DFT results

- monoclinic europium diiodide, Cl incorporated on the I sublattice (4-fold site), 1 in 16: PBEsol lattice constant a 7.426 Å, lattice constant b 8.046 Å, lattice constant c 7.678 Å, mean distance from the doped site to its 4 nearest neighbours 3.135 Å, change in volume per atom -1.923 %
- Ca2AgCu3P4 (No. 115): r2SCAN lattice constant a 4.082 Å, lattice constant c 9.969 Å
- Mo9NiSi6 (No. 5): r2SCAN lattice constant a 10.72 Å, lattice constant b 9.540 Å, lattice constant c 4.898 Å
- ordered Sn0.25Ge0.5625Si0.1875 (No. 1): r2SCAN lattice constant a 4.119 Å, lattice constant b 7.167 Å, lattice constant c 14.16 Å